Calculated properties

Within r2SCAN, Fe4Co [I4/mmm] is found to have a density of 8.12 g/cm³, an energy above competing phases of -6 meV/atom, a cohesive energy of 4.79 eV/atom and a states at Fermi level of 0.41 per eV per atom.
Within r²SCAN+rVV10, Y2Mn3Te3O18 [P321] is found to have a density of 5.24 g/cm³, an energy above competing phases of 14 meV/atom and a cohesive energy of 5.00 eV/atom.
Within r²SCAN+rVV10, Li4MgGe2Se7 [Cc] is found to have a density of 3.74 g/cm³, an energy above competing phases of -4 meV/atom and a cohesive energy of 3.50 eV/atom.
Within r2SCAN, rock-salt LaAs [Fm-3m] is found to have a density of 5.96 g/cm³, an energy above competing phases of -270 meV/atom, a cohesive energy of 5.24 eV/atom and a states at Fermi level of 0.00 per eV per atom. As measured, LaAs (Fm-3m) has a cohesive energy of 1039 kJ/mol, or 5.384 eV per atom (heats of formation).
Within r²SCAN+rVV10, Nb3Mo18Tc4S47 [P3] is found to have a density of 5.01 g/cm³, an energy above competing phases of 50 meV/atom and a cohesive energy of 5.11 eV/atom.
Mg3VS4 [R-3m] was studied in r²SCAN+rVV10, where its density equals 3.07 g/cm³, its energy above competing phases equals 16 meV/atom and its cohesive energy equals 4.43 eV/atom.
Hf23Ti8MoO64 [Cm] was studied in r2SCAN, where its density equals 8.91 g/cm³, its energy above competing phases equals 44 meV/atom and its cohesive energy equals 7.45 eV/atom.
Fe5As4 [I4/m] was studied in OFR2, where its density equals 7.53 g/cm³ and its states at Fermi level equals 0.39 per eV per atom.
Within rev-vdW-DF2, Hf3BiSe [P4/nmm] is found to have a density of 11.94 g/cm³, an energy above competing phases of 89 meV/atom and a states at Fermi level of 1.04 per eV per atom.
SrCu16Be7Ge8Te32 [P-4] was studied in HSEsol, where its density equals 5.86 g/cm³ and its energy above competing phases equals 35 meV/atom.
Y2CoOs3Si4 [C222] was studied in r2SCAN, where its density equals 9.42 g/cm³, its energy above competing phases equals 5 meV/atom, its cohesive energy equals 6.38 eV/atom and its states at Fermi level equals 0.46 per eV per atom.
Mg5Ta4O15 [P1] was studied in r2SCAN, where its density equals 6.89 g/cm³, its energy above competing phases equals 49 meV/atom and its cohesive energy equals 6.52 eV/atom.
Within r²SCAN+rVV10, 3R-TaS2 is found to have a density of 6.90 g/cm³, an energy above competing phases of -11 meV/atom and a states at Fermi level of 0.59 per eV per atom. Experimentally, TaS2 (phase not stated) has a density of 6.86 g/cm³.
Within r2SCAN, Ag15Cu8Cd(PO4)8 [P1] is found to have a density of 6.09 g/cm³, a cohesive energy of 4.28 eV/atom and a states at Fermi level of 0.058 per eV per atom.
Ba9Hf7O21 [P4/mmm] was studied in r2SCAN, where its density equals 7.88 g/cm³, its cohesive energy equals 6.71 eV/atom and its states at Fermi level equals 0.032 per eV per atom.
Y2SiTe4 [R-3m] was studied in r²SCAN+D4, where its density equals 5.25 g/cm³ and its energy above competing phases equals 217 meV/atom.
Ta3NbNi2 [Fd-3m] was studied in r2SCAN, where its density equals 13.38 g/cm³, its energy above competing phases equals 196 meV/atom, its cohesive energy equals 6.64 eV/atom and its states at Fermi level equals 1.27 per eV per atom.
BaO [P-6m2] was studied in r²SCAN+rVV10, where its density equals 6.30 g/cm³, its energy above competing phases equals 108 meV/atom and its cohesive energy equals 5.26 eV/atom. In the lab, BaO (Fm-3m) shows a cohesive energy of 5.09 eV per atom (298.15 K, enthalpy of atomisation at 298 K). In the lab, BaO (rock salt, Fm-3m) shows a density of 5.992 g/cm³ (298 K, X-ray density).
GaOF [Pnma] was studied in r²SCAN+rVV10, where its density equals 5.17 g/cm³, its energy above competing phases equals 27 meV/atom and its cohesive energy equals 4.73 eV/atom.
La2HfO5 [Pnma] was studied in r2SCAN, where its density equals 7.16 g/cm³, its energy above competing phases equals 27 meV/atom and its cohesive energy equals 7.32 eV/atom.
Within PBEsol, Ba3BeO3(O2) [P2_1] is found to have a density of 5.15 g/cm³ and an energy above competing phases of 56 meV/atom.
CaLaFeTaO6 [Pc] was studied in r²SCAN+U, where its density equals 6.75 g/cm³ and its energy above competing phases equals -3 meV/atom.
Within vdW-DF3-opt2, MgMoS4 [P-42m] is found to have a density of 2.71 g/cm³ and an energy above competing phases of 375 meV/atom.
Within r²SCAN+U, FeIrTa2O8 [Cmm2] is found to have a density of 9.03 g/cm³, an energy above competing phases of 51 meV/atom and a states at Fermi level of 0.11 per eV per atom.